{"formula": "InGa2N2As", "sg": "P3m1", "xc": "optB88-vdW", "computed electronic gap between occupied and empty levels [eV]": 0.000}